DFT results

Al3Cd3InO12Sc2 (Cm, monoclinic) was studied in PBEsol, where its mean electron mass equals 0.36 electron masses.
Within optB88-vdW, Al2As3Ga2P (P-4m2, tetragonal) (under biaxial strain of -0.5% in the (001) plane) is found to have a mean electron mass of 0.11 electron masses.